First-principles data

According to rev-vdW-DF2, tetragonal Mo$_4$WRu (P4/mmm, no. 123) (with the lattice vectors of Ta$_4$WRu) has a N(E) within ~0.2 eV of E$_F$ of 1.059 states/eV per atom.

According to PET-OMat-S (machine-learned potential), Nb4Co4Ga2BiSb (I-4) has an incompressibility of 147 GPa.

At the AM05 level, tetragonal ScZr$_3$ (P4/mmm, no. 123) shows an E$_f$ of 0.03 eV per atom.

At the PBEsol level, trigonal ZrHfNbN$_3$ (P3m1, no. 156) shows a N(E) within ~0.2 eV of E$_F$ of 0.342 states/eV per atom.

At the PET-OMAD-S (machine-learned potential) level, tetragonal Cu$_2$TlBSe$_4$ (I$\bar{4}$, no. 82) shows an E$_f$ of -0.14 eV per atom.

According to PBEsol+DMFT, tetragonal Cs$_2$VF$_4$ (I4/mmm, no. 139) has a highest long-lived on-site d-electron moment in the paramagnetic (PM) phase of 2.972 μ_B and a maximum short-time (τ = 0) d-shell moment of 3.006 μ_B.

According to evGW0@r2SCAN, rhombohedral Cd$_2$Mg$_2$S$_3$Se (R3m, no. 160) has a theoretical VBM–CBM gap of 3.15 eV.

According to r2SCAN, Ti2ZrAl5 (I4/mmm) has an incompressibility of 116 GPa.